Task: estimate the HSE06 result for Mg3PtPd2(110) (space group P4/mmm) (12.7-Å-thick slab).
Answer: density of states within about 0.2 eV of the Fermi energy 0.350 states/eV per atom